Computed values

crystal  symmetry  case  method  remark  substitutional energy [eV]
TaRhAl2  P4/mmm  Ti-on-Ta substitution, 1 in 8  DFT-r2SCAN  -  -0.4
Pt5InBi  P4/mmm  Sn substituting for Bi, 1 in 4  DFT-HSE06  -  -1.0
MAX-phase Ta2GaC  -  Li-on-Ga substitution, 1 in 8  PET-OMat-S (machine-learned potential)  -  1.2
Mn3AuN  Pm-3m  C-on-N substitution, 1 in 8  DFT-HSE06  not the ground state  1.3
P4N6O  Pnnm  Ge-on-P substitution (next to 4 N), 1 in 16  MS1  doubtful: it includes the strain energy of another functional's geometry  3.5
RbCl  R3m  Se-on-Cl substitution (site 2 of 2), 1 in 14  MACE-MPA-0 (machine-learned potential)  -  3.1
CaMgYZn  F-43m  Cu-on-Zn substitution, 1 in 8  SevenNet-0 (machine-learned potential)  -  0.5
Mn2NiO8  -  Tc-on-Mn substitution in a sheet, 1 in 6  DFT-PBEsol  -  -0.8
cubic double perovskite Sr2AlTaO6  -  Bi-on-Al substitution, 1 in 4  DFT-r2SCAN  doubtful: two programs disagree under PBEsol  8.9
CdSe  Fm-3m  As-on-Se substitution, 1 in 27  r²SCAN+rVV10  -  2.0
Pb2Sn4S3Se3  P2/m  Sb-on-Sn substitution (site 1 of 2), 1 in 8  PET-OMAD-S (machine-learned potential)  -  0.8
Li4Cl3Br  Pm-3m  Hg-on-Li substitution (next to 6 Cl), 1 in 16  SevenNet-l3i5 (machine-learned potential)  -  3.6
IrPtNi2Al4  Cm  Pd substituting for Ni (next to 8 Al, 4 Ir, 1 Ni and 1 Pt), 1 in 8  DFT (LDA)  doubtful: it includes the strain energy of another functional's geometry  -0.4
chalcopyrite MgSiAs2  I-42d  Au-on-Mg substitution, 1 in 16  DFT-HSE06  doubtful: it includes the strain energy of another functional's geometry  2.0
In4GaN5  R3m  O-on-N substitution (site 5 of 5), 1 in 15  r²SCAN+D3(BJ)-ATM  -  -2.3
SrPd4In  F-43m  Au-on-Pd substitution, 1 in 16  TM  doubtful: it includes the strain energy of another functional's geometry  0.0
SnGe11  Pm  Sb substituting for Ge (site 1 of 11), 1 in 44  optB86b-vdW  doubtful: it includes the strain energy of another functional's geometry  0.4
KAgCO3  Ibca  Si-on-C substitution, 1 in 4  r²SCAN+D4  -  -2.1
Sc3Rh4Zn  R-3m  Hf-on-Sc substitution (14-fold site), 1 in 12  PET-MAD-S 1.6 (machine-learned potential)  -  -0.2
Mg2CdZnTe4  Amm2  Cu-on-Cd substitution, 1 in 4  DFT-PBEsol  doubtful  1.4
mitrofanovite Pt3Te4  R-3m  Zr substituting for Pt (next to 3 Pt and 3 Te), 1 in 12  DFT-r2SCAN  -  -1.1
ZrTiSe4  P2/m  W-on-Ti substitution, 1 in 4  GAM  doubtful: it includes the strain energy of another functional's geometry  3.2
Sr5Bi3  P63/mcm  Pb-on-Bi substitution, 1 in 12  DFT-r2SCAN  -  0.9
SnSi5  P3m1  B-on-Si substitution (site 1 of 10), 1 in 30  DFT-PBEsol  -  0.1
Sr2Pt3Al4Ge  P-4m2  Ga-on-Ge substitution, 1 in 4  MS-PBEl  doubtful: it includes the strain energy of another functional's geometry  -0.1
Ag2GeSeTe2  Cm  B-on-Ge substitution, 1 in 6  DFT-HSE06  -  1.5
Ti3Ni4  R-3  Ta substituting for Ni (14-fold site), 1 in 16  DFT-r2SCAN  -  1.5
BaGa4O7  C2/c  S substituting for O (site 3 of 4), 1 in 14  SevenNet-l3i5 (machine-learned potential)  -  2.2
Mg2Si  Fm-3m  Pb substituting for Mg, 1 in 16  SCAN+rVV10  -  1.5
Ba4Zr3O10  I4/mmm  P-on-O substitution (site 3 of 4), 1 in 20  MS0  doubtful: it includes the strain energy of another functional's geometry  6.0
LaTi3O7  P21/m  N-on-O substitution (site 5 of 7), 1 in 28  DFT-PBEsol  -  2.6
half-Heusler TaCoSn  F-43m  Pb substituting for Sn, 1 in 8  optPBE-vdW  -  1.2